First-principles data

## alpha-Al2O3 in R-3c, Ag interstitial, charge +2, spin 1/2, about Ci symmetry, nucleus: Al with 6 O at 1.80 to 2.10 Å, 2.87 Å from the atom with the most spin, mean of 2 alike
HSE results
²⁷Al quadrupolar coupling constant: -2.62 MHz
ηQ: 0.83
Voronoi spin population of the atom: -0.003 electrons
l = 1 component of the spin population in the atom's PAW sphere: -0.001 electrons
atomic d spin population ρd (PAW sphere): -0.001 electrons

## w-AlN, Hf replacing Al complexed with Be replacing Al, charge -1, spin 1/2, about C1 symmetry, nucleus: Al with 4 N at 1.87 to 1.90 Å, 5.41 Å from the atom with the most spin
HSE results
²⁷Al quadrupolar coupling constant: 2.13 MHz
ηQ: 0.67
Voronoi spin population of the atom: 0.006 electrons
s-orbital spin population in the atom's PAW sphere: 0.002 electrons
l = 1 component of the spin population in the atom's PAW sphere: 0.002 electrons
atomic d spin population ρd (PAW sphere): 0.001 electrons